Computed values

r2SCAN meta-GGA gives the Cr<sub>3</sub>B<sub>2</sub>(110) surface in P4/mbm, No. 127 an E<sub>surf</sub> of 3.3 J m-2.